Formula & System & Theory & Shortest bond length between an Hf atom of the adsorbate and an Ru atom of the surface [Å] \\
\hline
Hf(NEtMe)4 adsorbed on bare Ru(0001) & molecularly adsorbed at 0.63 per nm² & vdW-DF2 & 3.02 \\